First-principles data

rVV10 predicts that phosphorus at the sulfur position (site 2 of 4) in Nb₂MoVS₈ (space group P-6m2) (1 out of 24) has a substitution energy of 1.7 eV.
HSE06 predicts that a (11-20)-oriented surface of CsScS₂ (space group P6₃/mmc) (slab thickness = 5.7 Å) has a theoretical smallest valence-to-conduction band gap at the same k-point of 2.606 eV.